| formula | system | method | remark | ΔEB(In 1s, initial state) with respect to the pristine-film In average [eV] | initial-state contribution to the In 1s binding energy shift, referenced to the same atom with no defect present [eV] |
|---|---|---|---|---|---|
| InGaZnO₄ (amorphous, low density, 5.24 g/cm³) | In atom (bonded to 6 O; to 5 O without the defect; 3.69 Å from the defect) at interstitial H (charge -1; as a hydroxyl; nearest metals Ga at 2.5 Å, In at 2.6 Å, In at 2.8 Å, In at 2.8 Å and In at 3.1 Å) | r²SCAN | not checked against measurements; a learned potential made the glass; metals trap two of the electrons, and in HSE06 such forms are almost never as stable as charge +1; without the cell's charged background, about 0.2 eV higher per unit of positive charge; with the core hole its sign may differ | 0.28 | 0.09 |
| amorphous indium gallium zinc oxide with an atomic ratio of In:Ga:Zn = 3:1:2 | In atom (bonded to 6 O; 3.75 Å from the defect) at interstitial H (charge -1; as H on metal; nearest metals Zn at 1.8 Å, In at 1.8 Å, Ga at 2.3 Å, Zn at 2.6 Å and In at 3.5 Å) | r²SCAN | not checked against measurements; a learned potential made the glass; usually not the lowest form at this charge; without the cell's charged background, about 0.2 eV higher per unit of positive charge; with the core hole its sign may differ | 0.07 | 0.04 |
| amorphous indium-gallium oxide (2:1 In:Ga) | In atom (with a share of the trapped electrons; neighbours O at 2.19, 2.25, 2.27, 2.31 and 2.34 Å; nearest metal In at 2.97 Å; 4.12 Å from the defect) at interstitial H (charge -1; as a hydroxyl; nearest metals In at 2.4 Å, In at 2.6 Å, In at 2.7 Å, In at 2.8 Å and Ga at 3.1 Å) | r²SCAN | not checked against measurements; a learned potential made the glass; metals trap two of the electrons, and in HSE06 such forms are almost never as stable as charge +1; without the cell's charged background, about 0.2 eV higher per unit of positive charge; with the core hole its sign may differ | 0.48 | 0.36 |
| amorphous indium gallium zinc oxide with an atomic ratio of In:Ga:Zn = 3:1:1 | In atom (bonded to 6 O; 4.00 Å from the defect) at an O vacancy holding two H (charge 0; as two H on metals; the missing O was bonded to 2 In and 2 Zn; nearest metals Zn at 1.9 Å, In at 2.2 Å, Zn at 2.5 Å, In at 2.5 Å and Zn at 3.0 Å) | r²SCAN | not checked against measurements; a learned potential made the glass; with the core hole its sign may differ | -0.11 | -0.02 |
| amorphous In₂O₃ | In atom (bonded to 6 O; 3.98 Å from the defect) at interstitial H (charge -1; as H on metal; nearest metals In at 1.9 Å, In at 2.0 Å, In at 2.8 Å, In at 2.8 Å and In at 3.1 Å) | r²SCAN | not checked against measurements; a learned potential made the glass; usually not the lowest form at this charge; includes a lasting rearrangement of the glass; without the cell's charged background, about 0.2 eV higher per unit of positive charge; with the core hole its sign may differ | 0.06 | -0.19 |
| amorphous indium gallium zinc oxide with an atomic ratio of In:Ga:Zn = 2:1:1 | In atom (bonded to 5 O; 2.75 Å from the defect) at interstitial H (charge -1; as a hydroxyl; nearest metals Ga at 2.4 Å, In at 2.7 Å, In at 2.7 Å, In at 2.8 Å and In at 2.8 Å) | r²SCAN | not checked against measurements; a learned potential made the glass; metals trap two of the electrons, and in HSE06 such forms are almost never as stable as charge +1; without the cell's charged background, about 0.2 eV higher per unit of positive charge; with the core hole its sign may differ | -0.40 | -0.19 |
| amorphous indium-zinc oxide (1:1 In:Zn) | In atom (bonded to 6 O; 2.50 Å from the defect) at interstitial H (charge +1; as a hydroxyl; nearest metals Zn at 2.4 Å, In at 2.5 Å, Zn at 2.6 Å, In at 2.6 Å and In at 2.7 Å) | r²SCAN | not checked against measurements; a learned potential made the glass; without the cell's charged background, about 0.2 eV higher per unit of positive charge; with the core hole its sign may differ | 0.06 | 0.00 |
| amorphous indium gallium zinc oxide with an atomic ratio of In:Ga:Zn = 3:2:1 | In atom (bonded to 6 O; 3.49 Å from the defect) at interstitial H (charge -1; as H on metal; nearest metals In at 1.9 Å, In at 2.0 Å, Ga at 2.8 Å, Ga at 3.0 Å and In at 3.5 Å) | r²SCAN | not checked against measurements; a learned potential made the glass; the structure isn't a minimum in HSE06; usually not the lowest form at this charge; without the cell's charged background, about 0.2 eV higher per unit of positive charge; with the core hole its sign may differ | -0.07 | 0.02 |
| amorphous indium gallium zinc oxide with an atomic ratio of In:Ga:Zn = 5:1:6 | In atom (bonded to 5 O; 4.00 Å from the defect) at an O vacancy holding one H (charge -1; as H on metal; the missing O was bonded to 1 In, 1 Ga and 1 Zn; nearest metals Ga at 1.8 Å, Zn at 2.1 Å, In at 2.7 Å, In at 3.0 Å and Zn at 3.0 Å) | r²SCAN | not checked against measurements; a learned potential made the glass; it may ionize in a larger cell; metals trap two of the electrons, and in HSE06 such forms are almost never as stable as charge +1; includes a lasting rearrangement of the glass; without the cell's charged background, about 0.2 eV higher per unit of positive charge; with the core hole its sign may differ | 0.20 | -0.06 |
| amorphous indium gallium zinc oxide with an atomic ratio of In:Ga:Zn = 1:1:2 | In atom (bonded to 5 O; 3.83 Å from the defect) at an O vacancy holding two H (charge +2; as one H on metal and a hydroxyl; the missing O was bonded to 3 In and 1 Zn; nearest metals Zn at 1.9 Å, In at 2.0 Å, In at 2.3 Å, In at 2.9 Å and Zn at 3.7 Å) | r²SCAN | not checked against measurements; a learned potential made the glass; without the cell's charged background, about 0.2 eV higher per unit of positive charge; with the core hole its sign may differ | 0.20 | 0.04 |
| amorphous indium gallium zinc oxide with an atomic ratio of In:Ga:Zn = 1:2:1 | In atom (with a share of the trapped electrons; neighbours O at 2.16, 2.34, 2.40 and 2.64 Å; nearest metal Ga at 2.94 Å; 2.52 Å from the defect) at an O vacancy holding one H (charge -1; as H on metal; the missing O was bonded to 1 In and 2 Ga; nearest metals Ga at 1.9 Å, In at 2.5 Å, Ga at 2.7 Å, In at 3.0 Å and In at 3.6 Å) | r²SCAN | not checked against measurements; a learned potential made the glass; metals trap two of the electrons, and in HSE06 such forms are almost never as stable as charge +1; includes a lasting rearrangement of the glass; without the cell's charged background, about 0.2 eV higher per unit of positive charge; with the core hole its sign may differ | -0.02 | -0.42 |
| amorphous indium-gallium oxide (3:1 In:Ga) | In atom (bonded to 6 O; 3.98 Å from the defect) at an O vacancy (charge 0; the missing O was bonded to 3 In and 1 Ga; nearest metals In at 1.9 Å, In at 2.2 Å, In at 2.5 Å, Ga at 3.1 Å and Ga at 3.5 Å) | r²SCAN | not checked against measurements; a learned potential made the glass; it may ionize in a larger cell; includes a lasting rearrangement of the glass; with the core hole its sign may differ | -0.46 | -0.27 |